First-principles data

non-crystalline In-Zn oxide of metal composition In:Zn = 1:2, In atom (bonded to 6 O; to 5 O without the defect; 2.68 Å from the defect) at interstitial H (charge -1; as a hydroxyl; nearest metals Zn at 2.4 Å, In at 2.5 Å, Zn at 2.6 Å, In at 2.7 Å and Zn at 2.7 Å) by DFT-r2SCAN (remark: not checked against measurements; a learned potential made the glass; it may ionize in a larger cell; metals trap two of the electrons, and in HSE06 such forms are almost never as stable as charge +1; without the cell's charged background, about 0.2 eV higher per unit of positive charge; with the core hole its sign may differ) => initial-state In 1s core-level binding energy shift relative to the In average in the defect-free film 0.16 eV, initial-state In 1s core-level shift (CLS) from the same atom's binding energy in the pristine structure -0.12 eV
GaN, Mn(Ga)-P(N) pair, charge +1, spin 3/2, about Cs symmetry, nucleus: Mn with 3 N at 1.88 to 1.89 Å and 1 P at 2.21 Å, part of the defect and with the most spin by PBEsol on HSE06 geometries (remark: transition-metal guests' couplings missed their lab check; the orbital term is left out, and may be large) => ⁵⁵Mn isotropic hyperfine coupling constant -71.4 MHz, ⁵⁵Mn anisotropic hyperfine coupling b (A∥ = a + 2b) -8.81 MHz
the reaction SiBrI3* → SiBrI2* + I* on Si-terminated ZrSi2(021) (axes c < a < b) by harmonic transition-state theory on r2SCAN+rVV10//rev-vdW-DF2 (remark: the same calculation in rev-vdW-DF2 missed its lab check on barriers; no saddle, as the path falls straight to the products) => 300 °C reverse rate constant per site at unit coverages, log10(k/s⁻¹) -5.0, log10 of the reactive sticking probability at 300 °C 0.0
near-interface V_Si at SiO2/4H-SiC(1-100), site coordinated to 4 C in the 4H-SiC layer, at a distance of 5.6 Å from interface 2 by TASK (remark: one site in one model; the defect moves or rebonds away from this site; the same calculation in HSE06 missed its lab check) => disproportionation energy U_eff for 2 D^q → D^(q+1) + D^(q−1), q = +1 0.85 eV, disproportionation energy U_eff for 2 D^q → D^(q+1) + D^(q−1), q = 0 -0.98 eV, disproportionation energy U_eff for 2 D^q → D^(q+1) + D^(q−1), q = -1 1.14 eV
amorphous indium gallium zinc oxide with an atomic ratio of In:Ga:Zn = 1:4:1, Ga atom (bonded to 5 O; 3.47 Å from the defect) at interstitial H (charge -1; as a hydroxyl; nearest metals Zn at 2.3 Å, Ga at 2.3 Å, In at 2.5 Å, Ga at 2.8 Å and Ga at 3.0 Å) by LAK on r2SCAN geometries (remark: such values missed their lab check; a learned potential made the glass; metals trap two of the electrons, and in HSE06 such forms are almost never as stable as charge +1) => C_Q(⁷¹Ga) 9.4 MHz
hydroxyl-covered (0001) facet of hexagonal-phase La2O3 (10.0 OH/nm²), band of the bend of OH bonded to three La (the highest in wavenumber of 4 such; one mode per cell) at the reacting site before the step O-H* + HfCl4 → O-HfCl3* + HCl, simulation cell of 1.2 nm² by r2SCAN+rVV10 (remark: not checked against measurements; one of several forms of this termination) => infrared intensity per cell for polarization perpendicular to the surface 3.3 km/mol
Al3GaP4 (P-43m), Si(i), alloy with an ordered atomic arrangement by DFT-HSE06 (remark: a lower state may be missing; the guest may have taken a host atom's site; this method missed its lab check) => charge-state transition level (4+/2+) referenced to the VBM 0.64 eV, charge-state transition level (4+/2+) under the CBM 1.66 eV
the gas-phase dissociative electron attachment e⁻ + Cu(OH)(iPr-amd) → Cu(OH)⁻ + iPr-amd, iPr-amd: N,N'-diisopropylacetamidinato by PBE0-D3(BJ)//ωB97X-D3(BJ) (remark: not checked against measurements) => thermodynamic energy threshold E_thr at 0 K 1.88 eV
CNH(ads) → CN(ads) + H(ads) on Al-terminated D023-ZrAl3(110) by rev-vdW-DF2 (remark: this method missed its lab check) => activation energy from the adsorbed reactant 0.94 eV
Mo(110)-(2×1)-O, 0.5 ML O in threefold hollow sites, one impact of a neutral 25 eV Xe atom, incident along the normal, on a line that passes 0.97 Å from Mo 0.1 Å below the top and 1.70 Å from Mo at the top, slab at 0 K, depths below the host's highest atom, negative above it by r2SCAN molecular dynamics (remark: one trajectory, not a mean) => increase in potential energy at t = 1.3 fs -0.06 eV, increase in potential energy at t = 11.6 fs -0.08 eV, increase in potential energy at t = 22.3 fs 0.08 eV, increase in potential energy at t = 33.1 fs 0.89 eV, increase in potential energy at t = 44.3 fs 5.24 eV, increase in potential energy at t = 52.2 fs 11.19 eV
c-In2O3, Mo(In), charge +1, spin 1, on the In site with 6 O at a mean 2.19 Å, about C2 symmetry, nucleus: In with 6 O at 2.13 to 2.26 Å, 3.38 Å from the atom with the most spin, mean of 2 alike by PBEsol on HSE06 geometries => indium-115 quadrupole coupling constant eQV_zz/h 114 MHz, spin density integrated over the atom's Voronoi cell 0.013 electrons
amorphous indium gallium zinc oxide with an atomic ratio of In:Ga:Zn = 3:1:2, Zn atom (bonded to 6 O; 3.58 Å from the defect) at an O vacancy (charge 0; the missing O was bonded to 1 In and 2 Zn; nearest metals Zn at 1.7 Å, Zn at 1.8 Å, In at 1.8 Å, In at 3.2 Å and Ga at 3.5 Å) by DFT-r2SCAN (remark: not checked against measurements; a learned potential made the glass; with the core hole its sign may differ) => initial-state Zn 1s core-level binding energy shift relative to the Zn average in the defect-free film -0.32 eV, initial-state Zn 1s core-level shift (CLS) from the same atom's binding energy in the pristine structure 0.01 eV
cleavage of the Mo–O bond by aqueous OH⁻ in the MoO2(OH)-OMoO2OH cluster model of MoO3, with 1 more explicit water and 1 M etchant, by hydrolysis by LC-ωPBE-D3(BJ)/SMD//B3LYP-D4 (remark: this method missed its lab check; the metal has fewer neighbors than in many solids, so may react far more easily than its film; the metal may hold too few waters; with so few waters the barrier may be far off; ωB97M-V's barriers on metals are below measured ones; forms with a further bridge, which can be much lower, were left out) => overall free-energy barrier ΔG‡ (25 °C, largest climb from the reactants or any earlier minimum) 14.3 kJ/mol, decadic logarithm of the Eyring–Polanyi rate per bond in s⁻¹ at 25 °C with etchant at 1 mol dm⁻³ 10.3
AlGaSb2 (P-4m2), Mn(Ga), alloy with an ordered atomic arrangement by DD-RSH-CAM (remark: this method missed its lab check) => most positive thermodynamically stable charge state 0.00 e, lowest stable charge state -1 e
amorphous ZrO2 between TiN(001) electrodes with 5.2 more O per nm², added O atom (bonded to 5 Ti at 2.10 to 2.22 Å; 2.3 Å into the electrode from the electrode's outer plane) at interstitial O (2.3 Å into the electrode from the electrode's outer plane) in a stack by PBEsol ΔSCF on r2SCAN geometries (remark: atoms' shifts narrowly missed their lab check; one small model of the interface; includes a wider rearrangement of the stack; atoms move off their sites) => Fermi-level-referenced O 1s binding energy (calibrated with one measured line) 531.00 eV
Ti-decorated Σ3(111)/[1-10] coherent twin GB in fcc-Al, substituted for Al, areal solute concentration 7.24 atoms/nm² by PBEsol + Landauer transport (remark: the same calculation in r2SCAN missed its lab check on pure metals' clean boundaries; the solute hardly binds there; the solute's site lies off the boundary plane; may not be converged) => ΔRA relative to the clean boundary 0.717 fΩ m², resistance–area product (RA) 0.849 fΩ m², mean electron reflection probability 55.5 %, area-normalised Landauer conductance, G/A 0.6545 ×10¹⁵ S/m²
AlN, Be(Al)-C(N) pair, charge +1, spin 1/2, about Cs symmetry, nucleus: Al with 3 N at 1.86 to 1.88 Å and 1 C at 1.94 Å, 1.94 Å from the atom with the most spin by DFT-HSE06 (remark: this charge is never the stable one; the isotropic part lacks core polarization) => principal ²⁷Al hyperfine coupling of smallest magnitude -20.6 MHz, intermediate-magnitude principal value of the ²⁷Al hyperfine tensor -20.7 MHz, ²⁷Al principal hyperfine constant Aii (largest in magnitude) -22.0 MHz
gas-phase dissociative ionization e⁻ + Hf(CF3)(NMe2)3 → Hf(NMe2)3 + CF3⁺ + 2 e⁻ by B2GP-PLYP-D3(BJ)//ωB97X-D3(BJ) (remark: not checked against measurements) => thermodynamic energy threshold E_thr at 0 K 12.85 eV
reaction MoH2Cp2(g) + 3 SiH3Cl(g) → MoSi2(s) + cyclo[CH(SiCl3)CHCHCHCH](g) + CpH(g) + 5 H2(g) by ωB97M-V with measured sublimation enthalpies and rev-vdW-DF2's formation energy of the solid (remark: this method missed its lab check) => enthalpy of reaction at 298 K -2.48 eV
α-cristobalite SiO2(101) with 4.9 single silanols per nm², band of the bend of OH bonded to Si (mixed with the Si-O stretch of OH bonded to Si; motion of the slab's own bonds; the higher in wavenumber of 2 such; one mode per cell) at the reacting site after the step Hf-O-H* + TiCl4 → Hf-O-TiCl3* + HCl (earlier: HfCl4 binds at O-H and loses Cl as HCl, then H2O replaces the grafted group's Cl with OH, releasing HCl (three times)), 1.6 nm² cell by rev-vdW-DF2 (remark: such values missed their lab check in r2SCAN+rVV10; the product may have lower forms) => harmonic frequency ω 944 1/cm
SiH3CH3 adsorbed on Ni/Si-terminated NiSi(111) precovered with 1.9 (Cp) per nm², 1.54 nm² cell by rev-vdW-DF2 (remark: this method missed its lab check on clean surfaces; an adsorbed state may be short-lived; the clean surface's cell may differ in width) => change in E_ads with respect to the pristine surface (positive = less strongly bound) 0.01 eV
cubic Y2O3, Hf(Y)-O(i) pair, C1 geometry, q = +1 by RPBE at r2SCAN's lattice => d(O–O) at the defect 1.493 Å
non-crystalline Ga-Zn oxide of metal composition Ga:Zn = 2:1, O atom (bonded to 1 Ga and 2 Zn at 1.88 to 2.05 Å), pristine structure from quench run 4 by LAK on r2SCAN geometries (remark: such values missed their lab check; a learned potential made the glass) => ¹⁷O C_Q -2.84 MHz
Si, S(Si)-Sb(Si) pair, charge 0, spin 1/2, about C3v symmetry, nucleus: Si with 4 Si at 2.35 to 2.36 Å, 3.86 Å from the atom with the most spin, mean of 3 alike by DFT-HSE06 (remark: the cell is far too small for this state; the isotropic part lacks core polarization) => Fermi-contact hyperfine coupling a for silicon-29 -18.9 MHz, b(²⁹Si) (A∥ = a + 2b) -0.74 MHz
HfO2 (Pca21), Zr(Hf)-H(i) pair, charge +1, C1 symmetry, atom: the defect's H, with 1 O, 1 Zr and 1 Hf as neighbours by DFT-r2SCAN => on-site force constant along the stiffest axis (all other atoms fixed) 44.5 eV/Å², on-site IFC (intermediate axis, other atoms fixed) 3.30 eV/Å², lowest eigenvalue of the single-atom Hessian (all other atoms frozen) 2.28 eV/Å², harmonic ZPE(H) − ZPE(D) 92 meV
rutile (TiO2), Ni(Ti), total magnetization (μB): 0 for q = 0, 1 for q = -1 by r2SCAN + one-dimensional multiphonon theory with HSE06 coupling (remark: the same atoms are lower as another defect; the spin is unsure; a lower electronic state was found; depends on the cell's size; from an extrapolated curve; such values missed their lab check badly, and real capture can be far faster) => direct non-radiative multiphonon capture cross-section for electrons at 300 K, defect initially in charge state 0 2.4e-19 cm²
CdTe (F-43m), S substituting for Te at the Te core of a 30° Shockley partial, Burgers vector 1/6⟨112⟩, line direction ⟨110⟩, glide plane (111), lowest-energy core found, one defect per 18.5 Å of line by HSE06 on r2SCAN geometries (remark: not checked against measurements) => thermodynamically stable defect charge state at the core, EF at 57% of the band gap above the VBM 0.00 e, most stable charge state in the bulk with the Fermi level 57% of the way up the gap 0.00 e, charge transition level ε(+2/0) at the dislocation core, relative to the bulk VBM 0.86 eV
inward diffusion of S at the Si-terminated Mo3Si(110) surface, 1.5 S atoms/nm², from its most stable site up to 2.15 Å deep to that 2.15 to 4.3 Å deep by r2SCAN+rVV10 + harmonic transition-state theory on rescaled rev-vdW-DF2 geometries and vibrations (remark: not checked against measurements; a host atom moved far off its site; metastable, as a structure with a displaced host atom lies lower) => log₁₀(k/s⁻¹) at 200 °C -15.9, log₁₀(k/s⁻¹) at 300 °C -11.0, log₁₀(k/s⁻¹) at 400 °C -7.5
bare GaSb(110) surface, neutral C atom on Sb's site, surface supercell of 1.58 nm² by RPBE//r2SCAN+rVV10 (remark: r2SCAN+rVV10 missed its lab check) => segregation energy from the sixth atomic layer to the top atomic layer, negative if favourable 0.34 eV, total-energy difference E_2nd layer − E_6th layer -0.22 eV, segregation energy, 6th atomic layer → 3rd atomic layer (negative = favourable) 0.13 eV, segregation energy from layer 6 to layer 4, negative if favorable -0.05 eV
α-AlF3(01-12) at its sixfold-coordinated site, reaction AlI2* + F* → Al vacancy + AlFI2(g) at a top Al atom (originally bonded to 6 F), cell area 1.92 nm² by HSE06-D3(BJ)//r2SCAN+rVV10 (remark: not checked against measurements; a state may be metastable) => etch product desorption energy 4.53 eV
InP, Va(P)-H(i) pair, charge +1, spin 1/2, about Cs symmetry, nucleus: P with 4 In at 2.55 to 2.60 Å, 2.6 Å from the atom with the most spin by DFT-HSE06 (remark: this charge is never the stable one) => spin density integrated over the atom's Voronoi cell 0.047 electrons, s contribution to the site's PAW-sphere spin magnetisation 0.005 electrons, Np↑ − Np↓ in the atom's PAW sphere 0.019 electrons, d contribution to the site's PAW-sphere spin magnetisation 0.001 electrons
alpha-quartz GeO2 (P3121), F on O's site next to Hf on Ge's site, charge +1 by DFT-r2SCAN (remark: such values missed their lab check) => initial-state chemical shift of the O 1s binding energy with respect to the defect-free host, averaged over 2 atoms located 1.9 Å from the center of the defect 0.11 eV, initial-state O 1s core-level shift ΔEB with respect to the perfect crystal for the atom at 2.0 Å from the defect centre -0.04 eV, initial-state Ge 2p core-level shift ΔEB with respect to the perfect crystal for the atom at 3.1 Å from the defect centre 0.56 eV, O 1s binding energy shift from the defect-free crystal in the initial-state approximation, for one atom 3.3 Å from the defect centre (lower value of 2 site types at this distance) 0.35 eV, initial-state O 1s core-level binding energy shift relative to the pristine crystal for an atom 3.3 Å from the defect center (higher value of 2 inequivalent site types at that distance) 0.49 eV, initial-state Ge 2p core-level shift ΔEB with respect to the perfect crystal for the atom at 3.4 Å from the defect centre 0.46 eV